We ran DFT-LDA on 5L WSe2 (AbA BaB AcA BaB AbA) (site letters run upward through the stack, cations lowercase and anions uppercase) (remark: not checked against measurements) and found that its lattice constant (fixed at the lone layer's) is 3.252 Å, its electrostatic potential step (vacuum above minus below) is 0.0 mV and its out-of-plane 2D polarization (positive upward) is 0.000 pC/m.